First-principles data

## intermetallic CaIrGaAl in No. 12
r2SCAN meta-GGA results
L* (CIELAB colour): 77
CIE 1976 a* coordinate: 4
CIELAB b*: 9
CIELAB chroma C*: 10

## intermetallic Ti<sub>5</sub>Nb<sub>2</sub> in No. 15
r2SCAN meta-GGA results
volume: 17.5 Å^3/atom

## intermetallic MgNi<sub>2</sub>Sn in No. 194
r2SCAN meta-GGA results
number of 3d electrons per nickel atom in filled states: 9.0
DOS-weighted average of E − E<sub>F</sub> over occupied Ni 3d states: -1.68 eV
number of 5s electrons per tin atom in filled states: 1.6
DOS-weighted average of E − E<sub>F</sub> over occupied Sn 5s states: -8.12 eV
number of 5p electrons per tin atom in filled states: 3.3
DOS-weighted average of E − E<sub>F</sub> over occupied Sn 5p states: -3.69 eV

## intermetallic PdIn<sub>2</sub> in No. 70
r2SCAN meta-GGA results
ω<sub>p</sub>: 5.22 eV
root mean square (RMS) electron velocity on the Fermi surface: 8.52 ×10⁵ m/s
ρλ: 16.4 ×10⁻¹⁶ Ω m²
smallest principal plasma frequency: 4.79 eV
max. plasma freq.: 5.49 eV
resistivity–mean free path product along the best axis: 14.3 ×10⁻¹⁶ Ω m²

## Sc5TiNi6 in Immm
r2SCAN meta-GGA results
shear modulus μ: 44.0 GPa
Young modulus: 118 GPa
Poisson's coefficient ν: 0.34
theoretical density: 5.67 g cm⁻³
incompressibility K: 120 GPa
universal anisotropy index A^U: 0.06

## rubidium lithium palladium fluoride (Rb<sub>3</sub>Li<sub>2</sub>PdF<sub>9</sub>) in No. 164
r2SCAN meta-GGA results
shortest Li–F distance: 1.83 angstrom
shortest Pd–F distance: 1.92 angstrom
shortest Rb–F distance: 2.90 angstrom

## ZnNi<sub>3</sub>(P<sub>2</sub>O<sub>7</sub>)<sub>2</sub> in No. 14
r2SCAN+U results
energy separation to the next valence band of the same spin: 0.00 eV

## Er2Ru2O7 in Fd-3m
r2SCAN meta-GGA results
V<sub>zz</sub> at the Ru nucleus: -15.1 ×10²¹ V/m²
EFG asymmetry parameter η at the Ru site: 0.05
size of the Ru NMR quadrupolar coupling C<sub>Q</sub>: 168 MHz
highest-frequency Ru NQR line: 50.3 MHz